Relaxed structures from a DFT study of these cases:
- W on Zn's site with added H near the interface of amorphous HfO2 on amorphous InGaZn4O7
- W on Zn's site near the interface of amorphous HfO2 on amorphous InGaZn4O7

They can include metastable forms and reference structures, such as a clean host or a free molecule. Learned potentials proposed many of the starting structures, and made any amorphous part.

A periodic cell (Ga11HHf40In11O157WZn43, charge +5), relaxed in r2SCAN:
264
Lattice="11 0 0 0 11 0 0 0 26.5684" pbc="T T T"
O 4.405 8.47 0.162
O 2.972 6.337 0.635
O 10.962 7.057 0.571
In 1.45 2.49 0.871
O 9.73 9.442 0.871
O 6.727 8.913 1.038
Zn 0.147 10.744 1.104
Zn 7.339 7.077 1.161
O 1.912 9.912 1.228
O 6.184 5.518 1.307
Zn 5.887 1.749 1.527
O 1.239 4.437 1.497
Zn 2.874 8.281 1.464
In 7.991 10.445 1.63
O 5.163 10.934 1.555
O 10.842 1.52 2.021
Zn 4.439 5.947 2.014
Zn 3.298 0.001 2.143
O 7.809 1.411 2.233
Zn 10.172 7.863 2.214
O 2.612 1.8 2.467
O 5.381 3.237 2.604
O 8.887 4.11 2.679
Zn 6.922 4.345 2.708
Zn 5.506 9.097 2.655
Ga 9.281 2.345 2.758
O 8.419 7.24 2.81
O 4.19 7.744 2.896
Zn 1.459 5.158 3.232
O 3.438 5.369 3.615
O 7.02 9.961 3.636
Zn 0.961 1.812 3.721
In 3.704 3.173 3.746
O 0.098 6.495 3.671
O 10.242 9.163 3.914
O 3.961 10.531 4.005
In 9.029 5.691 4.14
O 1.691 3.483 4.431
Zn 5.739 0.201 4.459
O 9.925 1.877 4.498
Zn 8.191 8.68 4.473
O 7.071 4.891 4.623
Ga 3.551 6.998 4.644
O 2.161 8.362 4.577
Zn 10.115 10.945 4.666
Ga 0.386 7.948 4.788
O 5.008 2.031 5.045
O 1.241 0.288 5.098
Ga 2.71 10.025 5.194
Zn 6.331 3.364 5.439
O 8.243 7.203 5.7
O 4.996 7.398 5.749
Zn 1.007 4.658 5.875
O 10.015 4.964 5.901
Zn 9.522 3.058 6.087
O 2.333 6.079 6.144
Zn 6.487 6.165 6.063
O 8.846 10.446 6.053
O 5.942 10.825 6.485
Ga 1.152 1.342 6.642
O 0.082 7.972 6.61
O 7.717 2.444 6.723
Zn 4.625 1.351 6.797
O 5.337 4.519 6.85
Ga 7.646 0.535 6.907
O 0.406 2.976 6.919
Zn 5.272 8.954 6.86
O 3.213 9.501 6.94
In 9.427 6.568 7.343
Zn 10.103 9.604 7.27
O 2.816 1.154 7.418
Zn 3.68 5.32 7.357
Zn 1.933 7.717 7.505
O 0.166 0.223 7.763
O 7.591 5.595 8.053
In 6.569 3.705 8.379
O 5.161 2.099 8.539
Ga 2.611 10.526 8.514
O 3.384 6.864 8.625
O 6.117 8.344 8.645
O 7.743 0.308 8.725
Zn 0.585 3.969 8.653
O 9.272 8.457 8.664
O 10.663 5.672 8.812
O 2.541 4.167 8.906
O 1.558 9.068 9.034
Zn 3.274 2.405 9.256
Ga 0.259 0.998 9.445
Zn 5.775 0.562 9.473
Zn 4.284 8.357 9.483
O 4.197 10.321 9.65
O 10.62 2.664 9.737
In 6.746 6.472 9.734
In 7.63 9.404 9.806
O 2.05 0.854 9.88
O 5.273 5.016 10.132
In 10.784 8.957 10.123
In 3.234 5.62 10.32
Zn 8.264 1.461 10.373
O 7.292 3.204 10.353
O 10.206 10.987 10.511
Ga 10.268 5.967 10.562
O 6.874 0.094 11.024
O 8.451 6.085 11.077
O 3.995 2.204 11.191
O 0.442 7.261 11.161
Zn 5.56 3.424 11.349
O 3.673 7.59 11.316
O 6.53 7.908 11.274
O 9.002 8.954 11.394
In 3.488 0.118 11.555
Zn 10.828 2.705 11.652
Zn 8.487 4.146 11.698
O 10.553 4.636 11.805
Zn 1.96 8.16 12.011
O 9.025 2.095 12.163
O 2.502 4.958 12.192
Zn 9.439 10.682 12.239
O 1.864 10.032 12.271
Ga 5.109 8.046 12.399
Zn 2.726 2.964 12.463
Zn 8.153 7.619 12.475
O 4.967 9.836 12.844
Zn 6.491 0.084 12.875
O 1.003 2.097 13.003
Zn 0.772 5.43 13.065
O 5.074 3.946 13.215
O 10.448 9.491 13.615
Zn 1.492 0.166 13.731
O 3.527 0.873 13.682
O 8.159 4.23 13.665
O 5.287 6.726 13.713
O 8.361 0.109 13.764
O 6.466 1.823 13.81
Zn 3.678 5.293 13.754
O 1.364 7.276 13.774
Ga 8.327 2.124 13.907
Zn 6.433 5.034 13.997
O 7.424 8.466 14.189
O 9.657 6.84 14.318
O 2.837 3.271 14.499
W 10.926 8.118 14.593
Hf 4.715 2.358 14.693
Zn 4.228 10.372 14.686
O 0.116 4.686 14.806
Hf 0.871 2.76 15.001
O 9.668 2.542 15.261
O 4.134 8.584 15.32
Hf 9.127 4.848 15.392
Hf 8.254 9.896 15.362
O 0.941 0.752 15.484
O 3.106 5.789 15.528
Hf 5.989 7.648 15.501
O 1.344 9.151 15.537
O 7.144 5.935 15.696
H 0.517 5.942 15.966
O 4.895 0.748 16.055
O 5.022 3.806 16.117
Hf 2.592 7.616 16.173
O 9.84 8.852 16.172
O 7.728 0.639 16.277
O 0.581 6.889 16.272
O 7.812 3.65 16.395
O 6.636 9.353 16.478
O 1.629 3.332 16.801
Hf 3.298 4.477 17.09
O 5.224 6.843 17.245
Hf 1.109 10.571 17.173
O 9.52 5.772 17.297
Hf 8.75 2.061 17.358
Hf 6.522 4.833 17.513
Hf 6.052 0.119 17.553
O 2.591 8.848 17.803
O 10.451 0.744 17.883
Hf 10.182 7.551 17.865
O 2.163 0.887 18.059
O 2.802 6.222 18.087
O 10.158 3.302 18.154
O 4.857 4.335 18.54
Hf 0.957 2.402 18.594
O 7.608 3.225 18.741
Hf 4.181 7.804 18.705
O 8.644 8.52 18.715
O 0.117 9.401 18.654
O 5.009 9.765 18.701
O 7.797 0.568 18.77
O 7.516 5.885 18.955
O 5.256 1.459 19.093
O 2.455 3.759 19.111
Hf 9.136 4.678 19.401
O 0.467 6.964 19.357
Hf 9.473 10.514 19.587
O 5.679 7.416 19.962
Hf 4.284 3.152 20.107
Hf 1.803 5.505 20.132
O 0.101 4.363 20.31
Hf 7.726 7.615 20.32
Hf 1.185 8.737 20.332
O 2.547 10.214 20.433
Hf 4.489 10.897 20.363
O 0.893 1.797 20.488
O 2.977 7.453 20.469
Hf 7.352 1.965 20.564
O 9.254 1.19 20.73
O 9.12 6.319 20.911
O 8.692 3.616 20.993
O 0.062 10.309 21.05
O 5.945 3.412 21.124
O 8.686 9.367 21.072
O 6.329 0.289 21.229
O 3.541 1.515 21.187
O 3.495 4.791 21.216
Hf 10.439 2.715 21.629
Hf 4.813 7.386 21.807
Hf 1.772 0.55 21.92
O 4.673 9.459 21.86
O 0.105 7.981 22.047
O 1.346 5.84 22.23
O 6.808 8.096 22.21
O 5.888 5.874 22.584
O 7.501 2.219 22.746
Hf 10.05 6.054 22.748
O 1.594 3.057 22.802
Hf 9.96 9.767 22.799
O 10.928 1.046 22.911
Hf 6.38 10.1 22.886
O 1.841 9.643 23.037
Hf 6.524 3.993 23.078
Hf 2.822 4.508 23.137
O 10.319 4.029 23.174
O 3.583 7.167 23.356
Hf 1.602 7.631 23.496
O 8.264 10.658 23.506
O 4.574 3.446 23.643
O 8.231 5.385 23.578
O 9.049 7.937 23.624
O 2.387 0.926 23.88
Hf 7.126 7.059 24.125
O 5.697 0.504 24.222
Hf 0.582 2.3 24.547
O 5.966 8.78 24.543
O 0.033 6.643 24.559
Hf 7.775 1.362 24.672
O 10.836 9.576 24.683
O 2.43 5.595 24.808
Hf 4.083 1.847 24.938
Zn 9.19 3.987 24.928
O 9.59 1.95 24.999
O 7.241 3.429 25.025
Hf 1.922 10.326 25.139
O 5.647 5.971 25.195
O 2.192 8.294 25.314
Hf 3.947 7.016 25.498
O 2.418 2.895 25.569
Hf 9.909 8.07 25.706
O 0.012 3.971 25.752
O 3.716 10.982 25.83
O 8.163 7.144 25.922
O 0.84 0.824 26.071
Hf 5.552 10.061 26.204
O 7.324 0.195 26.272
Zn 5.978 4.319 26.324
O 5.163 2.531 26.419
Hf 1.102 5.571 26.414

A periodic cell (Ga11HHf40In11O157WZn43, charge +5), relaxed in r2SCAN:
264
Lattice="11 0 0 0 11 0 0 0 26.5684" pbc="T T T"
O 4.414 8.46 0.159
O 2.978 6.321 0.627
O 10.974 7.053 0.582
In 1.448 2.496 0.857
O 9.729 9.438 0.874
O 6.732 8.904 1.036
Zn 0.138 10.748 1.097
Zn 7.335 7.065 1.165
O 1.912 9.91 1.175
O 6.178 5.51 1.308
Zn 2.872 8.277 1.448
Zn 5.885 1.736 1.53
O 1.236 4.436 1.492
In 7.989 10.437 1.638
O 5.163 10.921 1.551
O 10.835 1.522 2.011
Zn 4.435 5.94 2.015
Zn 3.293 -0.001 2.121
O 7.802 1.404 2.238
Zn 10.17 7.86 2.216
O 2.602 1.795 2.453
O 5.367 3.23 2.593
Zn 5.496 9.091 2.646
Ga 9.274 2.346 2.749
O 8.875 4.109 2.665
Zn 6.909 4.332 2.707
O 8.414 7.243 2.807
O 4.175 7.742 2.885
Zn 1.448 5.159 3.228
O 3.428 5.367 3.612
O 7.003 9.959 3.631
Zn 0.951 1.813 3.711
In 3.69 3.171 3.736
O 0.089 6.497 3.666
O 10.233 9.166 3.907
O 3.942 10.535 3.988
In 9.014 5.69 4.127
Zn 5.72 0.202 4.449
O 1.679 3.483 4.423
O 9.917 1.881 4.488
Zn 8.178 8.686 4.468
O 7.057 4.89 4.616
Ga 3.535 6.998 4.637
O 2.148 8.366 4.566
Zn 10.101 10.95 4.652
Ga 0.376 7.949 4.783
O 4.99 2.031 5.034
O 1.223 0.289 5.092
Ga 2.695 10.03 5.181
Zn 6.311 3.366 5.433
O 8.225 7.205 5.684
O 4.983 7.402 5.732
Zn 0.992 4.658 5.869
O 10 4.964 5.88
O 8.821 10.453 6.03
Zn 9.503 3.062 6.076
O 2.316 6.084 6.134
Zn 6.466 6.164 6.055
O 5.924 10.835 6.473
Ga 1.124 1.342 6.638
O 0.067 7.98 6.603
O 7.699 2.451 6.711
Zn 4.601 1.356 6.785
O 5.311 4.517 6.839
Zn 5.258 8.961 6.841
Ga 7.628 0.543 6.897
O 0.384 2.979 6.909
O 3.204 9.51 6.924
Zn 10.076 9.612 7.242
In 9.403 6.57 7.317
O 2.791 1.161 7.409
Zn 3.656 5.319 7.354
Zn 1.925 7.727 7.492
O 0.132 0.229 7.76
O 7.559 5.603 8.024
In 6.548 3.706 8.369
O 5.131 2.108 8.524
Ga 2.607 10.537 8.499
Zn 0.557 3.964 8.649
O 3.372 6.876 8.614
O 6.099 8.361 8.612
O 9.237 8.467 8.636
O 7.741 0.325 8.712
O 10.617 5.658 8.772
O 2.514 4.179 8.896
O 1.551 9.085 9.015
Zn 3.253 2.421 9.258
Ga 0.238 0.996 9.445
Zn 5.749 0.581 9.462
Zn 4.276 8.369 9.476
O 4.173 10.33 9.649
O 10.611 2.66 9.742
In 6.707 6.483 9.697
In 7.61 9.424 9.787
O 2.032 0.859 9.873
O 5.238 5.033 10.119
In 10.759 8.963 10.068
O 7.261 3.222 10.34
In 3.199 5.637 10.311
Zn 8.25 1.48 10.384
Ga 10.234 5.981 10.518
O 10.194 10.987 10.525
O 6.848 0.113 10.994
O 8.415 6.099 11.058
O 0.454 7.256 11.05
O 3.975 2.212 11.187
O 6.477 7.942 11.216
Zn 5.537 3.45 11.344
O 3.64 7.606 11.313
O 9.007 8.935 11.377
In 3.425 0.128 11.548
Zn 10.833 2.706 11.664
Zn 8.478 4.164 11.705
O 10.536 4.646 11.738
Zn 1.914 8.195 11.942
O 9.005 2.172 12.141
O 2.497 4.96 12.189
O 1.788 10.05 12.29
Zn 9.476 10.62 12.257
Zn 8.077 7.621 12.406
Ga 5.085 8.059 12.391
Zn 2.723 2.963 12.485
Zn 6.41 0.169 12.825
O 4.935 9.852 12.82
O 1.003 2.087 13.02
Zn 0.756 5.387 13.019
O 5.065 3.955 13.214
O 8.273 0.156 13.637
O 3.533 0.879 13.671
O 8.201 4.268 13.702
Zn 3.692 5.318 13.73
O 5.286 6.711 13.677
O 1.198 7.287 13.662
Zn 1.522 0.144 13.812
O 6.459 1.877 13.821
Ga 8.333 2.171 13.892
O 10.2 9.518 13.913
Zn 6.449 5 14.028
O 7.379 8.414 14.101
O 2.842 3.284 14.523
Hf 4.706 2.357 14.706
O 0.047 4.609 14.658
O 9.636 6.924 14.687
W 0.002 8.122 14.721
Zn 4.21 10.358 14.681
Hf 0.875 2.768 15.016
Hf 8.221 9.895 15.174
O 9.683 2.414 15.269
O 4.113 8.563 15.286
Hf 9.196 4.914 15.438
O 1.451 9.265 15.425
O 3.103 5.828 15.501
Hf 5.962 7.629 15.48
O 1.084 0.797 15.57
O 7.141 5.936 15.726
O 4.871 0.738 16.066
O 5.037 3.822 16.111
O 7.694 0.593 16.197
Hf 2.583 7.62 16.229
O 7.876 3.658 16.389
O 0.556 7.242 16.397
O 9.763 9.149 16.418
O 6.629 9.334 16.396
O 1.614 3.417 16.822
H 9.93 10.022 16.908
Hf 3.307 4.524 17.063
O 5.207 6.859 17.238
Hf 1.255 10.589 17.23
Hf 8.752 1.983 17.276
O 9.645 5.689 17.406
Hf 6.082 0.071 17.516
Hf 6.545 4.802 17.503
O 10.326 0.446 17.712
O 2.686 8.931 17.789
Hf 10.284 7.496 17.974
O 2.799 6.27 18.07
O 2.154 0.979 18.151
O 10.152 3.123 18.173
O 4.87 4.352 18.532
O 7.801 0.53 18.739
Hf 1.021 2.549 18.67
O 7.609 3.191 18.711
Hf 4.227 7.816 18.718
O 0.221 9.366 18.718
O 5.071 9.752 18.723
O 8.704 8.488 18.78
O 7.543 5.852 18.941
O 5.287 1.456 19.1
O 2.53 3.809 19.123
Hf 9.146 4.615 19.354
O 0.519 6.954 19.466
Hf 9.497 10.464 19.593
O 5.716 7.385 19.969
Hf 4.344 3.145 20.097
O 0.167 4.283 20.204
Hf 1.852 5.509 20.177
Hf 7.761 7.572 20.34
Hf 1.228 8.736 20.42
O 2.583 10.219 20.449
Hf 4.526 10.902 20.371
O 0.894 1.751 20.497
Hf 7.377 1.94 20.529
O 3.023 7.44 20.483
O 9.263 1.142 20.719
O 9.159 6.259 20.903
O 8.724 3.569 20.969
O 5.991 3.403 21.118
O 8.692 9.341 21.111
O 0.073 10.29 21.083
O 6.356 0.285 21.241
O 3.567 1.521 21.19
O 3.535 4.777 21.251
Hf 10.443 2.668 21.628
Hf 4.839 7.361 21.815
O 4.713 9.439 21.85
Hf 1.798 0.546 21.93
O 0.105 7.951 22.094
O 1.359 5.807 22.231
O 6.83 8.061 22.227
O 5.909 5.848 22.6
O 7.535 2.205 22.748
O 1.61 3.014 22.786
Hf 10.056 6.041 22.764
Hf 9.972 9.75 22.819
O 10.932 1.025 22.922
Hf 6.415 10.072 22.882
O 1.86 9.605 23.026
Hf 6.548 3.966 23.082
O 10.34 4.013 23.151
Hf 2.84 4.461 23.153
O 3.609 7.177 23.369
Hf 1.619 7.601 23.522
O 8.284 10.643 23.53
O 4.596 3.415 23.64
O 8.249 5.362 23.59
O 9.056 7.917 23.649
O 2.393 0.895 23.893
Hf 7.137 7.036 24.14
O 5.715 0.48 24.219
Hf 0.591 2.282 24.544
O 5.99 8.763 24.549
O 0.041 6.619 24.581
Hf 7.788 1.348 24.675
O 10.853 9.562 24.703
O 2.438 5.593 24.792
Hf 4.099 1.82 24.936
Zn 9.205 3.971 24.928
O 9.602 1.942 25.008
O 7.25 3.412 25.033
O 5.657 5.951 25.206
Hf 1.93 10.304 25.165
O 2.193 8.271 25.333
O 2.434 2.894 25.542
Hf 3.966 7.002 25.5
O 0.031 3.959 25.745
Hf 9.914 8.056 25.72
O 3.731 10.965 25.832
O 8.173 7.117 25.938
O 0.852 0.824 26.074
Hf 5.569 10.048 26.198
O 7.332 0.19 26.281
Zn 5.984 4.299 26.331
O 5.168 2.512 26.418
Hf 1.11 5.571 26.408

A periodic cell (Ga11HHf40In11O157WZn43, charge +5), relaxed in r2SCAN:
264
Lattice="11 0 0 0 11 0 0 0 26.5684" pbc="T T T"
O 4.407 8.471 0.164
O 2.974 6.34 0.631
O 10.963 7.057 0.568
In 1.453 2.488 0.868
O 9.732 9.442 0.868
O 6.729 8.915 1.037
Zn 0.152 10.744 1.099
Zn 7.339 7.078 1.157
O 6.184 5.518 1.305
O 1.909 9.909 1.252
Zn 5.886 1.748 1.526
O 1.247 4.436 1.495
Zn 2.875 8.281 1.463
In 7.993 10.446 1.627
O 5.16 10.933 1.556
O 10.845 1.52 2.018
Zn 4.439 5.949 2.012
O 7.809 1.41 2.23
Zn 10.177 7.865 2.211
Zn 3.296 10.999 2.154
O 2.613 1.8 2.469
O 5.383 3.233 2.608
O 8.888 4.108 2.673
Zn 6.922 4.343 2.705
Zn 5.507 9.101 2.652
Ga 9.283 2.343 2.754
O 8.422 7.239 2.805
O 4.193 7.745 2.898
Zn 1.463 5.158 3.23
O 3.442 5.37 3.616
O 7.024 9.963 3.636
Zn 0.961 1.81 3.721
In 3.706 3.172 3.748
O 0.102 6.497 3.67
O 10.241 9.161 3.916
O 3.963 10.529 4.015
In 9.032 5.687 4.133
O 1.692 3.483 4.429
Zn 5.741 0.199 4.465
O 9.925 1.873 4.494
Zn 8.192 8.673 4.461
O 7.075 4.888 4.622
Ga 3.555 7 4.642
O 2.163 8.361 4.585
Zn 10.112 10.942 4.673
Ga 0.387 7.948 4.79
O 1.242 0.286 5.104
O 5.008 2.028 5.051
Ga 2.711 10.024 5.203
Zn 6.335 3.36 5.438
O 8.244 7.203 5.695
O 4.995 7.395 5.757
Zn 1.006 4.654 5.872
O 10.015 4.958 5.894
Zn 9.52 3.053 6.084
O 2.331 6.076 6.146
Zn 6.49 6.161 6.061
O 8.857 10.448 6.071
O 5.943 10.82 6.49
Ga 1.155 1.334 6.65
O 0.084 7.97 6.613
O 7.717 2.44 6.726
Zn 4.628 1.348 6.804
O 5.34 4.514 6.849
Ga 7.646 0.532 6.918
O 0.404 2.967 6.914
Zn 5.274 8.952 6.868
O 3.205 9.498 6.953
Zn 3.685 5.32 7.346
In 9.428 6.566 7.331
Zn 10.105 9.598 7.288
O 2.818 1.152 7.429
Zn 1.939 7.715 7.503
O 0.19 0.202 7.78
O 7.592 5.599 8.048
In 6.566 3.703 8.382
O 5.161 2.09 8.55
Ga 2.602 10.525 8.527
Zn 0.597 3.959 8.645
O 3.403 6.871 8.618
O 7.744 0.304 8.734
O 6.124 8.359 8.658
O 9.293 8.446 8.693
O 10.671 5.665 8.788
O 2.55 4.163 8.9
O 1.569 9.049 9.06
Zn 3.277 2.397 9.261
Zn 5.768 0.55 9.489
Ga 0.249 0.992 9.457
Zn 4.285 8.37 9.493
O 10.62 2.664 9.726
In 6.74 6.487 9.724
O 4.181 10.326 9.675
In 7.658 9.405 9.827
O 2.042 0.857 9.891
O 5.285 5.017 10.126
In 10.81 8.946 10.16
O 7.277 3.197 10.348
In 3.254 5.622 10.301
Zn 8.258 1.454 10.388
Ga 10.236 5.956 10.521
O 10.188 10.986 10.522
O 6.879 0.079 11.032
O 8.439 6.087 11.063
O 3.989 2.196 11.21
O 0.459 7.199 11.184
O 3.686 7.588 11.325
O 6.544 7.915 11.285
Zn 5.554 3.422 11.354
O 9.042 8.935 11.423
In 3.441 0.126 11.583
Zn 10.822 2.706 11.642
Zn 8.466 4.152 11.691
O 10.532 4.635 11.785
Zn 1.98 8.161 12.02
O 9.008 2.148 12.146
O 2.525 4.964 12.166
O 1.794 10.023 12.235
Zn 9.487 10.657 12.276
Zn 2.695 2.968 12.447
Ga 5.122 8.052 12.41
Zn 8.158 7.617 12.491
Zn 6.484 0.092 12.877
Zn 0.79 5.573 12.866
O 4.955 9.839 12.856
O 0.994 2.083 12.977
O 5.071 3.961 13.213
O 8.364 0.163 13.74
O 3.478 0.828 13.729
O 8.158 4.263 13.67
O 5.298 6.74 13.734
O 10.39 9.508 13.747
O 6.452 1.843 13.792
Zn 3.671 5.28 13.764
O 1.35 7.303 13.79
Zn 1.503 10.967 13.85
Ga 8.316 2.166 13.888
Zn 6.432 5.061 13.974
O 7.442 8.486 14.191
O 9.64 6.843 14.357
O 2.832 3.262 14.468
Hf 4.7 2.358 14.685
W 10.915 8.091 14.688
Zn 4.24 10.353 14.722
O 0.212 4.755 14.756
Hf 0.876 2.668 14.955
O 9.702 2.662 15.205
H 0.751 5.314 15.345
Hf 8.296 9.938 15.336
Hf 9.093 4.87 15.436
O 4.176 8.572 15.375
O 1.478 9.288 15.414
O 0.861 0.756 15.501
O 3.029 5.779 15.514
Hf 6.023 7.667 15.521
O 7.175 5.936 15.699
O 4.917 0.76 16.052
O 4.995 3.815 16.104
Hf 2.547 7.63 16.153
O 9.871 8.967 16.229
O 7.757 0.675 16.26
O 0.554 7.122 16.316
O 7.807 3.653 16.413
O 6.684 9.373 16.481
O 1.599 3.34 16.758
Hf 3.275 4.479 17.086
Hf 1.107 10.518 17.166
O 9.541 5.761 17.302
O 5.269 6.808 17.254
Hf 8.743 2.065 17.401
Hf 6.068 0.119 17.546
Hf 6.503 4.851 17.523
O 2.577 8.854 17.789
O 10.445 0.747 17.9
Hf 10.227 7.548 17.87
O 2.16 0.866 18.007
O 2.806 6.231 18.074
O 10.158 3.304 18.178
O 4.844 4.334 18.535
Hf 0.956 2.373 18.557
Hf 4.18 7.801 18.681
O 8.662 8.541 18.723
O 0.133 9.406 18.683
O 5.005 9.768 18.681
O 7.797 0.577 18.765
O 7.605 3.228 18.761
O 7.518 5.892 18.949
O 5.254 1.458 19.088
O 2.439 3.755 19.086
Hf 9.132 4.687 19.413
O 0.482 6.969 19.377
Hf 9.481 10.511 19.584
O 5.679 7.435 19.948
Hf 4.279 3.148 20.1
Hf 1.802 5.502 20.131
O 0.088 4.393 20.339
Hf 7.729 7.635 20.308
Hf 1.194 8.739 20.354
O 2.546 10.225 20.423
Hf 4.491 10.895 20.352
O 0.897 1.808 20.468
O 2.992 7.456 20.456
Hf 7.35 1.968 20.575
O 9.255 1.201 20.723
O 9.114 6.333 20.909
O 8.686 3.628 21.01
O 5.937 3.413 21.122
O 8.681 9.381 21.083
O 0.06 10.315 21.059
O 6.329 0.286 21.222
O 3.542 1.514 21.179
O 3.489 4.782 21.206
Hf 10.443 2.723 21.619
Hf 4.813 7.395 21.796
Hf 1.771 0.56 21.91
O 4.671 9.465 21.857
O 0.101 7.98 22.055
O 1.357 5.848 22.23
O 6.806 8.101 22.207
O 5.885 5.877 22.575
O 7.489 2.216 22.747
Hf 10.052 6.05 22.74
O 1.6 3.061 22.796
Hf 9.954 9.768 22.8
O 10.931 1.059 22.905
Hf 6.379 10.102 22.884
O 1.844 9.641 23.022
Hf 6.524 3.999 23.074
Hf 2.827 4.512 23.135
O 10.325 4.025 23.18
O 3.586 7.172 23.35
Hf 1.602 7.63 23.499
O 8.261 10.662 23.512
O 4.577 3.45 23.643
O 8.232 5.388 23.571
O 9.046 7.94 23.624
O 2.392 0.929 23.869
Hf 7.126 7.062 24.117
O 5.694 0.504 24.223
Hf 0.579 2.309 24.542
O 5.963 8.781 24.542
O 0.031 6.642 24.557
Hf 7.773 1.365 24.674
O 10.84 9.574 24.68
O 2.43 5.602 24.804
Hf 4.084 1.848 24.936
Zn 9.189 3.99 24.928
O 9.589 1.951 24.999
O 7.242 3.435 25.022
Hf 1.921 10.331 25.122
O 5.647 5.972 25.189
O 2.197 8.302 25.311
Hf 3.951 7.022 25.492
O 2.417 2.898 25.563
Hf 9.909 8.069 25.703
O 0.011 3.973 25.755
O 3.711 10.984 25.829
O 8.161 7.144 25.918
O 0.842 0.824 26.064
Hf 5.549 10.064 26.203
O 7.319 0.2 26.274
Zn 5.978 4.322 26.32
O 5.164 2.532 26.418
Hf 1.104 5.57 26.413
